DFT results

When a sheet of Al3P2N is calculated with HSE06@PBE, the IP is 5.2 eV.
We ran PBEsol on a two-dimensional structure of GeBi2Te4 (remark: doubtful) and found that its IP is 4.7 eV.